Simulation summary

r²SCAN run on Σ5 (210)[001] symmetric tilt boundary in fcc Cu containing interstitial O, 1 O per 0.14 nm² of GB, tension ⊥ GB, 0 K, fixed lateral cell, 30-site bicrystal, min. lateral size 3.6 Å, GB–GB distance 12 Å, ε = 0 at the clean bicrystal's length finished: distance between the Cu-Cu neighbours that the load stretches most (at 0% strain) = 2.71 Å